First-principles data

We ran MS0 on the (11-20) facet of SrCrF6 (R-3m, rhombohedral) (film thickness 3.6 Å) (remark: doubtful: it includes the strain energy of another functional's geometry) and found that its surface energy σ is 0.17 J/m2.
We ran DFT-LDA on the (100) surface of V9Ir (C2/m) (12.0 Å film) (remark: doubtful: it includes the strain energy of another functional's geometry) and found that its surface energy σ is 3.78 J/m2.
When the (100) facet of Sc4CS3 (I4/mmm, tetragonal) (film thickness 5.0 Å) is calculated with SevenNet-l3i5 (machine-learned potential), the surface energy σ is 0.49 J/m2.
When the (010) facet of MgHg2Te3 (Cc, monoclinic) (film thickness 13.7 Å) is calculated with r2SCAN+D3(BJ), the surface energy σ is 0.36 J/m2.
We ran r2SCAN+SOC on the (001) surface of Ba2Ag2S2Se (C2/m) (17.8 Å film) (remark: doubtful: it includes the strain energy of another functional's geometry) and found that its surface energy σ is 0.33 J/m2.
We ran HSE06 hybrid DFT on the (100) facet of AgBiSF2 (Cmcm, orthorhombic) (film thickness 5.7 Å) and found that its surface energy σ is 0.30 J/m2.
We ran SCAN on the (110) facet of MgTl2Cl4 (C2/m, monoclinic) (film thickness 10.8 Å) (remark: doubtful: it includes the strain energy of another functional's geometry) and found that its surface energy σ is 0.20 J/m2.
We ran PET-OMat-S (machine-learned potential) on the (10-11) surface of AlB2-type HfB2 (P6/mmm) (19.2 Å film) and found that its surface energy σ is 2.73 J/m2.